DFT results

[r²SCAN+rVV10] α-cristobalite SiO2(101) with 4.9 single silanols per nm², reaction O-H* + Sb(OEt)3 → O-Sb(OEt)2* + EtOH (first ligand exchange), 1.63 nm² cell: length of the new Sb-O bond in the product = 1.94 Å